Simulation summary

At the GGA-PBEsol level, Ca₃Mg₂Ag (P4/mmm) shows an average DOS within approximately ±0.4 eV of the Fermi level of 0.751 states/eV per atom.
At the r²SCAN level, VGe₂ (Fmmm) shows an average DOS within approximately ±0.4 eV of the Fermi level of 0.448 states/eV per atom.
According to DFT-LDA, Mn₄AlZn₃ (Im3̄m) has an average DOS within approximately ±0.4 eV of the Fermi level of 0.696 states/eV per atom, a spin polarisation in the vicinity of the Fermi level of -52.94 %, a largest on-site spin moment of 2.389 μB, a magnetocrystalline anisotropy K per atom (K > 0 for an easy axis) of 0.000 meV per atom, a Ku of 0.000 MJ/m³ and an element-resolved orbital moment for the most magnetic element of 0.032 μB.
At the GGA-PBEsol level, the V_Ti⁰ defect in Ti₃Te (Pm3̄n) (32-atom cell) shows an average DOS within approximately ±0.4 eV of the Fermi level of 1.288 states/eV per atom.
At the SG4 level, the Hᵢ⁰ defect in BaCo₂Ga₉ (P6/mmm) (24-atom cell) shows an average DOS within approximately ±0.4 eV of the Fermi level of 0.229 states/eV per atom.
At the vdW-DF level, the V_O⁰ defect (next to 2 Ta) in K₃ScTa₂O₉ (P3̄m1) (30-atom cell) shows an average DOS within approximately ±0.4 eV of the Fermi level of 0.350 states/eV per atom.
At the OFR2 level, Ta substituting for Sc in Sc2MoSi2 (P4/mbm) (1 in 12) shows an average DOS within approximately ±0.4 eV of the Fermi level of 0.571 states/eV per atom.
According to HSE, the Sbᵢ⁰ defect in In₃GaSb₄ (C2) (24-atom cell) (remark: doubtful: a label or description may not fit the structure that was computed) has an average DOS within approximately ±0.4 eV of the Fermi level of 0.367 states/eV per atom.